Computed values

r²SCAN gives Ca3Mg5Si8O24 [#1] an elastic stiffness C44 of 60.0 GPa, an elastic stiffness C55 of 71.0 GPa, an elastic stiffness C66 of 70.9 GPa, an elastic stiffness C14 of -8.0 GPa, an elastic stiffness C15 of -37.2 GPa and an elastic stiffness C16 of 39.3 GPa.
r2SCAN+U predicts that Mn2FeSbO6 [#14] has an elastic stiffness C44 of 85.4 GPa, an elastic stiffness C55 of 82.9 GPa, an elastic stiffness C66 of 82.3 GPa, an elastic stiffness C15 of 1.7 GPa, an elastic stiffness C25 of -0.6 GPa and an elastic stiffness C35 of -1.0 GPa.
r²SCAN gives BaAg2Sn2 [#139] an elastic stiffness C11 of 69.1 GPa, an elastic stiffness C12 of 34.2 GPa, an elastic stiffness C13 of 47.9 GPa, an elastic stiffness C33 of 70.4 GPa, an elastic stiffness C44 of 21.4 GPa and an elastic stiffness C66 of 17.6 GPa.
r²SCAN gives Ba8Sr2Zn [#71] an elastic stiffness C11 of 18.5 GPa, an elastic stiffness C12 of 0.7 GPa, an elastic stiffness C13 of 4.8 GPa, an elastic stiffness C22 of 23.1 GPa, an elastic stiffness C23 of 6.3 GPa and an elastic stiffness C33 of 22.3 GPa.
r2SCAN+rVV10 predicts that Ba2PtGe [#160] has an elastic stiffness C11 of 54.6 GPa, an elastic stiffness C12 of 26.0 GPa, an elastic stiffness C13 of 4.3 GPa, an elastic stiffness C33 of 22.3 GPa, an elastic stiffness C44 of 1.6 GPa and an elastic stiffness C14 of 0.9 GPa.
r2SCAN+rVV10 gives LaAgMgTe3 [#11] an elastic stiffness C44 of 22.7 GPa, an elastic stiffness C55 of 19.6 GPa, an elastic stiffness C66 of 30.0 GPa, an elastic stiffness C15 of -7.3 GPa, an elastic stiffness C25 of -2.1 GPa and an elastic stiffness C35 of -5.5 GPa.
r²SCAN gives Sc6Co2Si [#71] an elastic stiffness C11 of 149 GPa, an elastic stiffness C12 of 47.5 GPa, an elastic stiffness C13 of 58.7 GPa, an elastic stiffness C22 of 149 GPa, an elastic stiffness C23 of 53.7 GPa and an elastic stiffness C33 of 155 GPa.
r²SCAN predicts that NiCr5S8 [#10] has an elastic stiffness C44 of 45.5 GPa, an elastic stiffness C55 of 53.5 GPa, an elastic stiffness C66 of 56.5 GPa, an elastic stiffness C15 of 4.9 GPa, an elastic stiffness C25 of -11.7 GPa and an elastic stiffness C35 of -8.2 GPa.
r²SCAN predicts that Sc2ZrS3 [P63/mmc] has an elastic stiffness C11 of 189 GPa, an elastic stiffness C12 of 80.4 GPa, an elastic stiffness C13 of 80.6 GPa, an elastic stiffness C33 of 186 GPa and an elastic stiffness C44 of 85.7 GPa.
r2SCAN+rVV10 predicts that CaCoP [#129] has an elastic stiffness C11 of 154 GPa, an elastic stiffness C12 of 10.2 GPa, an elastic stiffness C13 of 23.3 GPa, an elastic stiffness C33 of 30.7 GPa, an elastic stiffness C44 of 30.7 GPa and an elastic stiffness C66 of 60.7 GPa.
r2SCAN+rVV10 predicts that Ag2SbS3 [Imm2] has an elastic stiffness C11 of 144 GPa, an elastic stiffness C12 of 50.1 GPa, an elastic stiffness C13 of 60.5 GPa, an elastic stiffness C22 of 65.9 GPa, an elastic stiffness C23 of 30.3 GPa and an elastic stiffness C33 of 29.1 GPa.
r2SCAN+U+rVV10 predicts that Cs8Ni3O8 [#12] has an elastic stiffness C11 of 32.8 GPa, an elastic stiffness C12 of 15.4 GPa, an elastic stiffness C13 of 15.8 GPa, an elastic stiffness C22 of 52.0 GPa, an elastic stiffness C23 of 18.5 GPa and an elastic stiffness C33 of 38.9 GPa.